Computed values

monoclinic HfO2 (P21/c), W on Hf's site next to interstitial H, charge -1, spin 1, about C1 symmetry, nucleus: O with 2 Hf at 2.04 to 2.06 Å and 1 W at 2.18 Å, 2.18 Å from the atom with the most spin by HSE06 (remark: the sign means little, as η is near 1) => quadrupole coupling eQVzz/h of ¹⁷O 1.73 MHz, field-gradient asymmetry η 0.99
In-Ga-Zn oxide (amorphous, 1:2:1 metal atomic ratio), In atom (bonded to 6 O; to 5 O without the defect; 3.86 Å from the defect) at an O vacancy holding one H (charge +1; as H on metal; the missing O was bonded to 1 In and 2 Zn; nearest metals Zn at 1.9 Å, In at 1.9 Å, Zn at 1.9 Å, Ga at 3.5 Å and Ga at 3.7 Å) by LAK on r²SCAN geometries (remark: such values missed their lab check, which had only other elements; a learned potential made the glass; includes a lasting rearrangement of the glass) => quadrupole coupling C_Q of ¹¹⁵In 184 MHz
adsorbate-free Mo(110), band of the bend of CH bonded to two C and two Mo (mixed with the C-C stretch of CH bonded to two C and two Mo; the 5th highest in wavenumber of 7 such; 2 modes per cell) at the reacting site after the step RuCp2 → Ru(C5H5)* + C5H5*, 1.1 nm² cell by r²SCAN+rVV10 (remark: such values missed their lab check in r2SCAN+rVV10; the product may have lower forms) => harmonic wavenumber (intensity-weighted mean) 924 cm-1, harmonic wavenumber with D in place of H 737 cm-1
titanium substituted for silicon at the (011) twin boundary in MnP-structured NiSi, 3.01 solute atoms per nm² by r2SCAN (remark: the solute's site lies off the boundary plane; the solute changed the boundary's structure) => shortest Ti-Ni distance 2.42 Å, shortest Ti-Si distance 2.73 Å, Bader charge of the Ti solute 1.46 e, expansion normal to the boundary, relative to the clean one 0.19 Å
β-Ga2O3 (C2/m), Zr on Ga's site next to a vacancy of Ga, on the Ga site with 4 O neighbours at a mean 1.84 Å and the Ga site with 4 O neighbours at a mean 1.84 Å, net spin 2 μB at charge 0 and 1 μB at charge -1 by r2SCAN (remark: it has rearranged away from the named sites; one charge is never the lowest (negative U); the host also self-traps holes; such energies were too low in their lab check) => vertical photoionization energy (hole release from charge 0) 1.85 eV
amorphous oxide of In and Zn in the atomic ratio 2:1, O atom (bonded to 2 In and 2 Zn; 3.02 Å from the defect) at an O vacancy (charge +2; the missing O was bonded to 3 In; nearest metals In at 2.0 Å, In at 2.3 Å, Zn at 3.3 Å, In at 3.3 Å and In at 3.6 Å) by r2SCAN (remark: not checked against measurements; a learned potential made the glass; the structure isn't a minimum in HSE06; includes a lasting rearrangement of the glass; without the cell's charged background, about 0.2 eV higher per unit of positive charge; with the core hole its sign may differ) => initial-state O 1s binding-energy shift (relative to its element's mean in the defect-free film) 0.17 eV, initial-state O 1s binding-energy shift (relative to the same atom without the defect) 0.00 eV
Ge, substitutional Li impurity (Li_Ge) by HSE06 => distance from the Li atom to its nearest neighbour, Ge (charge -1) 2.32 Å, displacement of the Li atom from the lattice site (charge -1) 0.32 Å, distance from the Li atom to its nearest neighbour, Ge (charge -2) 2.32 Å, displacement of the Li atom from the lattice site (charge -2) 0.34 Å, distance from the Li atom to its nearest neighbour, Ge (charge -3) 2.26 Å, displacement of the Li atom from the lattice site (charge -3) 0.32 Å
(21-31) twin in hcp Ru doped with Ni at the boundary, one solute atom per 0.93 nm² by PBEsol (remark: only its sign in r2SCAN was checked against measurements) => Rice-Wang change in the work of separation per solute atom (negative if embrittling) (solute at its most stable site on either fracture surface) -0.34 eV
aqueous Nb–N bond cleavage by HF and H3O⁺ in the NbO(OH)2-NHNbO(OH)2 cluster model of an oxidized niobium nitride surface, 3 further explicit waters, etchant at 1 mol/L, its parts already together, a path on which the metal first binds the new group by LC-ωPBE-D3(BJ)/SMD//B3LYP-D4 (remark: this method missed its lab check; the metal has fewer neighbors than in many solids, so may react far more easily than its film; the metal may hold too few waters; ωB97M-V's barriers on metals are below measured ones; forms with a further bridge, which can be much lower, were left out) => Gibbs energy barrier at 25 °C (largest rise from the reactants or any minimum reached first) 34.4 kJ/mol, log10 of the Eyring rate per bond in s⁻¹ (25 °C, 1 mol/L of preassociated etchant) 6.8
dissociation of adsorbed Si3H8 into adsorbed SiH3SiH2SiH2 and adsorbed H on the Si-terminated (011) surface of PtSi (b < a < c setting) precovered with 15.8 Si per nm², 1.58 nm² cell by harmonic transition-state theory on RPBE//rev-vdW-DF2 (remark: the search may have missed a lower arrangement of the layer) => log10 of the reaction probability per collision from the gas (300 °C) -14.1
low-density amorphous InGaZnO4 (4.75 g/cm³), O atom (neighbours Zn at 1.85 Å (which has 3 O), Zn at 1.93 Å (4 O), In at 2.04 Å (4 O); 2.91 Å from the defect) at an O vacancy (charge 0; the missing O was bonded to 1 In and 1 Ga; nearest metals In at 1.6 Å, Ga at 1.6 Å, In at 3.2 Å, Zn at 3.6 Å and Ga at 3.8 Å), 1 eV broadening, energy scale calibrated to ZnO's measured peak by r²SCAN with a full core hole (remark: such values missed their lab check; a learned potential made the glass) => onset of the O K-edge absorption (where the cross-section reaches 0.25 Mb) 531.97 eV, centroid of the O K-edge absorption (over 528 to 548 eV) 538.35 eV, peak energy of the O K-edge absorption (1st of 3 peaks) 534.2 eV, peak energy of the O K-edge absorption (2nd of 3 peaks) 537.5 eV, peak energy of the O K-edge absorption (3rd of 3 peaks) 543.5 eV
In-Ga-Zn oxide (amorphous, 1:4:1 metal atomic ratio), O atom (bonded to 1 In and 2 Ga; 3.75 Å from the defect) at an O vacancy holding one H (charge -1; as H on metal; the missing O was bonded to 1 In, 1 Ga and 1 Zn; nearest metals Ga at 1.5 Å, In at 1.8 Å, Zn at 2.3 Å, In at 3.4 Å and Ga at 3.6 Å) by r2SCAN (remark: not checked against measurements; a learned potential made the glass; metals trap two of the electrons, and in HSE06 such forms are almost never as stable as charge +1; without the cell's charged background, about 0.2 eV higher per unit of positive charge; with the core hole its sign may differ) => initial-state O 1s binding-energy shift (relative to its element's mean in the defect-free film) 0.10 eV, initial-state O 1s binding-energy shift (relative to the same atom without the defect) -0.36 eV
Ti at the Σ5 (001) twist GB in fcc Al, most stable site, one solute atom per 0.80 nm² by r2SCAN (remark: may depend on the cell's size) => shortest Ti-Al distance from the solute 2.75 Å, Bader charge of the Ti solute 0.90 e, Voronoi volume of the Ti solute 15.4 Å³
Si-C bond-breaking step in wet etching of low-k OSG (modeled by the Si(OH)3-CH3 cluster) by aqueous F⁻, 2 further explicit waters, etchant at 1 mol/L, associative path by DLPNO-CCSD(T)/CBS//B3LYP-D4 plus ωB97M-V/SMD solvation (remark: this method missed its lab check) => Gibbs energy of the reactant complex relative to the separated reactants (25 °C) 1.6 kJ/mol, Gibbs energy of the first transition state relative to the separated reactants (Si-F forms, 25 °C) 46.0 kJ/mol, Gibbs energy of the intermediate relative to the separated reactants (adduct, 25 °C) 28.8 kJ/mol, Gibbs energy of the second transition state relative to the separated reactants (Si-C breaks and H transfer, 25 °C) 144.0 kJ/mol, Gibbs energy of the product complex relative to the separated reactants (25 °C) -71.1 kJ/mol
monoclinic O2Zr, Ga–Cl complex (Ga_Zr–Cl_O), charge 0, on the O site with 3 Zr at 2.05 to 2.16 Å, atom: Ga with 5 O at 1.89 to 2.10 Å and 1 Cl at 2.31 Å, part of the defect by r2SCAN => Bader charge of Ga (ground state) 1.96 e
α-cristobalite SiO2(101) with 4.9 single silanols per nm², C atom (in C9H17N2O3Ti; bonded to H, O and 2 C; one of 2 alike) of the adsorbed product of the step O-Ti(C5H5)(NMe2)2* + O3 → O-Ti(NMe2)2(C5H5O3)* (earlier: TiCp(NMe2)3 binds at O-H and loses NMe2 as HNMe2), coverage 0.61 per nm² by HSE06 ΔSCF on r²SCAN+rVV10 geometries (remark: not checked against measurements; the product may have lower forms) => core-level C 1s binding-energy shift (relative to C bonded to H, 2 C and Ti in gaseous TiCp(NMe2)3) 2.26 eV